Computed values

baddeleyite-type HfO₂, In_Hf–Lu_Hf complex, net spin 1 μB at charge -1 and 0 μB at charge -2, in a metastable form at charge -2 by DD-r²SCAN (remark: one charge is never the lowest (negative U); the pair isn't bound at some charges; the host also self-traps holes; from an extrapolated curve; such barriers missed their lab check, and real ones can be far lower) → classical hole capture barrier at charge -2 from the configuration coordinate diagram 0.02 eV, Marcus barrier height for hole trapping at the defect with charge -2 0.01 eV
IrAl (Pm3̄m), randomly distributed N interstitials, 6.1 per 100 lattice sites, begun on the site that a DFT search chose by PBEsol (remark: the interstitials may not be on their most stable site; many interstitials left their starting site; a cell changed shape, which a film might not allow; not fully relaxed) → ΔE per interstitial when the relaxation is started instead from the site chosen by a machine-learned potential 0.08 eV